When PdGeSe4 (P2/m, #10) (biaxially strained by +3% in the (100) plane) is calculated with rev-vdW-DF2, the density of states within about 0.2 eV of the Fermi level is 0.341 states/eV per atom, the energy relative to the unstrained cell is 16.12 meV/atom and the mean in-plane stress, positive in tension is 3.729 GPa. When ReVMo2S8 (Imm2, #44) is calculated with rev-vdW-DF2, the formation energy is -0.99 eV per atom.